Calculated properties

PBEsol gives Pb3CdSSe3 (space group R3m, no. 160) (ε_biax = -1% in the (0001) plane) an εzz (z normal to the (0001) plane) of 1.123 %.
PBEsol predicts that IrCo7 (space group P-6m2, no. 187) (ε_biax = +1.5% in the (0001) plane) has an εzz (z normal to the (0001) plane) of -0.882 %.
PBE gives SiC (space group P3m1, no. 156) (ε_biax = +1.5% in the (0001) plane) an εzz (z normal to the (0001) plane) of -0.273 %.
PBE+D3(BJ) predicts that CdI2-type HfSe2 (ε_biax = -1.5% in the (0001) plane) has an εzz (z normal to the (0001) plane) of 0.559 %.
PBEsol gives Ga2Al2Sb3P (space group P3m1, no. 156) (ε_biax = +1.5% in the (0001) plane) an εzz (z normal to the (0001) plane) of -0.707 %.
r2SCAN predicts that In4P2NSb (space group R3m, no. 160) (ε_biax = +0.5% in the (0001) plane) has an εzz (z normal to the (0001) plane) of -0.317 %.
PBEsol gives hexagonal WC (ε_biax = -4.5% in the (0001) plane) an εzz (z normal to the (0001) plane) of 1.926 %.
PBE+D3(BJ) gives InGaSSe (space group P-6m2, no. 187) (ε_biax = +1% in the (0001) plane) an εzz (z normal to the (0001) plane) of -0.653 %.
PBE predicts that Sr2SiCO6 (space group R32, no. 155) (ε_biax = +1% in the (0001) plane) has an εzz (z normal to the (0001) plane) of -1.330 %.
PBE+D3(BJ) predicts that ordered W0.5Mo0.5S2 (space group P-6m2, no. 187) (ε_biax = -2% in the (0001) plane) has an εzz (z normal to the (0001) plane) of 0.678 %.
PBEsol predicts that Y2InGaO6 (space group P-6m2, no. 187) (ε_biax = -2% in the (0001) plane) has an εzz (z normal to the (0001) plane) of 2.266 %.
r²SCAN+D3(BJ) predicts that ZrSnSe4 (space group P-3m1, no. 164) (ε_biax = +1% in the (0001) plane) has an εzz (z normal to the (0001) plane) of -0.610 %.
PBE predicts that Fe3PtNi3 (space group R3m) (-1.2% biaxial strain in the (0001) plane) has an εzz (z normal to the (0001) plane) of 0.858 %.
PBEsol predicts that PbCdTe2 (space group R-3m, no. 166) (ε_biax = +1.5% in the (0001) plane) has an εzz (z normal to the (0001) plane) of -1.704 %.
PBE gives Tl2MnCoBr6 (space group P-3m1) (+1.5% biaxial strain in the (0001) plane) an εzz (z normal to the (0001) plane) of -0.066 %.
r2SCAN predicts that Sc2GaN3 (space group P-3m1, no. 164) (ε_biax = -1.2% in the (0001) plane) has an εzz (z normal to the (0001) plane) of 0.522 %.
PBEsol predicts that hexagonal La2O3 (space group P-3m1) (+3% biaxial strain in the (0001) plane) has an εzz (z normal to the (0001) plane) of -3.964 %.
PBEsol predicts that InAlO3 (space group R32, no. 155) (ε_biax = +1% in the (0001) plane) has an εzz (z normal to the (0001) plane) of -0.816 %.
PBE gives CsBa2AsBr2 (space group P-6m2, no. 187) (ε_biax = +1.5% in the (0001) plane) an εzz (z normal to the (0001) plane) of -0.744 %.
PBEsol predicts that Zn3InAlO6 (space group R3m, no. 160) (ε_biax = -3% in the (0001) plane) has an εzz (z normal to the (0001) plane) of 2.553 %.
PBE predicts that Hf3W3Ga2 (space group R32) (+1.5% biaxial strain in the (0001) plane) has an εzz (z normal to the (0001) plane) of -1.627 %.
PBE gives Ge2BiSb3Te8 (space group R3m) (+1% biaxial strain in the (0001) plane) an εzz (z normal to the (0001) plane) of -1.103 %.
PBEsol gives InAl2P3 (space group P3m1, no. 156) (ε_biax = -1.2% in the (0001) plane) an εzz (z normal to the (0001) plane) of 0.710 %.
PBE gives NbSi5C3Ge3 (space group P3m1, no. 156) (ε_biax = +3.6% in the (0001) plane) an εzz (z normal to the (0001) plane) of -2.498 %.